Calculated properties

Formula & System & Method & Remark & Bader charge of the reacting Ga atom at the transition state [e] \\
\hline
a-InGaZnO₄ surface with an areal OH density of 6.9 × 10¹⁴ cm⁻² & reaction OH* + MeOH → OMe* + H2O (surface group's replacement), 1.16 nm² cell & r2SCAN+rVV10 & one patch of a glass that a learned potential made; charges from the smooth valence density & 1.94 \\